Simulation summary

When Ti$_{2}$CrRh$_{9}$ (P4/mmm) is calculated with r²SCAN, the Ti 3d partial density of states at the Fermi level per eV per Ti atom is 0.50, the Cr 3d partial density of states at the Fermi level per eV per Cr atom is 1.11 and the Rh 4d partial density of states at the Fermi level per eV per Rh atom is 0.67.
We ran r²SCAN on CaHClF$_{2}$ (P2$_{1}$/m) and found that its E$_{form}$ is -2.77 eV atom⁻¹.
When C$_{18}$H$_{15}$Cl$_{3}$CoN$_{2}$ (P-1) is calculated with r²SCAN+rVV10, the E$_{form}$ is -0.14 eV atom⁻¹.
When KGeIO$_{6}$ (P312) is calculated with r²SCAN shifted to the HSE06 gap, the n$_{o}$(589 nm) is 1.78 and the refractive index for 589 nm light polarised parallel to the c-axis is 1.70.
We ran r²SCAN+rVV10 on LaY2Sb3 (Immm) and found that its bulk modulus B is 62 GPa.
When MnNiCu$_{2}$ (P4/mmm) is calculated with r²SCAN, the Cu–Cu nearest-neighbor distance is 2.53 angstrom and the shortest Mn–Ni bond length is 2.53 angstrom.
We ran r²SCAN+rVV10 on Tl$_{2}$PrBiS$_{4}$ (P2/m) and found that its DOS effective mass m$_{d}$* of the conduction band is 0.42 m_e, its effective conduction band density of states (300 K) is 7e+18 cm^-3, its energy separation between the two lowest conduction bands is 0.35 eV, its effective mass of holes is 0.42 m_e, its density of states effective mass of holes is 0.42 m_e and its hole effective density of states (Nv) at room temperature is 6.8e+18 cm^-3.
When CuPt$_{3}$O$_{6}$ (Cmmm) is calculated with r²SCAN, the m(Cu) is 0.58 Bohr magnetons.
We ran r²SCAN on BaTeF$_{6}$ (P2$_{1}$/c) and found that its effective electron mass at 8° to the c direction is 1.5 m_e, its effective mass of conduction electrons along a direction inclined 8° to the reciprocal lattice vector a* is 4.8 m_e and its electron effective mass m$_{e}$* along the b direction is 9.9 m_e.
When CuMn$_{5}$Te$_{8}$ (F-43m) is calculated with HSE06, the calculated electronic band gap is 0.00 eV.
We ran r²SCAN on CrFeNi$_{2}$ (P4/mmm) and found that its Re ε$_{r}$ at 633 nm wavelength is -5.2 and its imaginary permittivity ε″ at 633 nm is 48.
When Ag$_{2}$ZnInS$_{4}$ (I-4) is calculated with r²SCAN, the electronic DOS at the Fermi energy is 0.71 per eV per atom.